formula; symmetry; case; method; remark; result
ZrTeS4; P2/m; sheet, 1 layer; HISS+SOC; doubtful; electron effective mass m* 0.24 m_e
orthorhombic KCNS; -; -; DFT (r2SCAN); -; "calculated width of the largest electronic gap close to E_F 4.509 eV; calculated energy separation between the highest filled and lowest empty states 4.509 eV"
tetragonal Ti2NbSi2; P4/mbm; scandium substituting for titanium (Sc_Ti), 1 in 12; hybrid DFT (HSE06); doubtful: it includes the strain energy of another functional's geometry; substitutional energy 0.59 eV
tetragonal ScRhAu2 (100) surface; I-4m2; 8.1 Å film; PBEsol+DMFT; -; "largest long-lived d-shell local moment in the paramagnetic state 0.073 μ_B; largest instantaneous d-shell magnetic moment 1.149 μ_B; effective mass enhancement 1.061"
trigonal In2SeS; P3m1; neutral selenium self-interstitial (Se_i), 36-atom cell; r2SCAN0; -; "calculated width of the largest electronic gap close to E_F 2.053 eV; calculated energy separation between the highest filled and lowest empty states 2.053 eV"
tetragonal Cs2ThIBr5; I4mm; -; BEEF-vdW; -; average volume per atom 45.7 Å3/atom
rhombohedral Ga4Bi3SbS8; R-3m; -; hybrid DFT (HSE06); doubtful: it includes the strain energy of another functional's geometry; E_mix (ref. GaBiS2 and GaSbS2, both R-3m) 4.359 meV/atom
orthorhombic RuCo4Ni (110) surface; Amm2; 6.4 Å film; vdW-DF2; -; work function Φ 5.04 eV
Mn5Fe; -; (010)-cut slab, about 11 Å thick, with V for the outermost Mn; PBEsol+DMFT; -; calculated bandgap 0.00 eV
YSc3Ge8; C222; -; HISS; doubtful: it includes the strain energy of another functional's geometry; E_mix (ref. YGe2 and ScGe2, both I41/amd) 14.98 meV/atom
Ti2NbSn; P42/mmc; Ge substituting for Sn, 1 in 8; DFT (r2SCAN); -; "a 5.259 Å; c lattice constant 5.186 Å; average distance from the dopant site to its 12 nearest neighbors 2.835 Å; ΔV_atom/V_atom -1.174 %"
TaFe4Zn; F-43m; neutral Ta vacancy, 24-atom cell; hybrid DFT (HSE06); -; "electronic DOS in a window of about ±0.4 eV centered on the Fermi energy 0.473 states/eV per atom; spin polarization around the Fermi energy -27.64 %; total spin moment per cell 39.02 μ_B; highest spin moment of any atom 2.883 μ_B"